Within HSE06 under pressure (with r2SCAN's cells and pressures), Rb2K4CdP2Te (space group R-3m) is found to have a volume deformation potential a_V of the smallest direct HSE06 gap of -2.73 eV.